HSE06@PBE predicts that Se (selenium) in P3_121 has a calculated largest energy gap near the Fermi level of 1.048 eV and a calculated gap between the highest occupied and lowest unoccupied levels of 1.048 eV. As measured, it has a band gap of 1.8 eV (grey (trigonal)).
RPBE predicts that a (311) slab of fluorite-type lanthanum dihydride in Fm-3m (10.1 Å film) has a near-Fermi-level density of states (DOS, window half-width ≈ 0.2 eV) of 0.378 states/eV per atom.